Computed values

With r2SCAN+SOC, we obtain for the point defect Hf_Sc (site 1 of 4) in Sc9ZrIn2 [P4/mmm, no. 123] (1 of 18 replaced) a density of states within about 0.4 eV of the Fermi energy of 1.278 states/eV per atom.
With HSE, we obtain for Cd substituting for Sn in Ti5Sn3 [P63/mcm] (1 in 12) a density of states within about 0.4 eV of the Fermi energy of 0.506 states/eV per atom.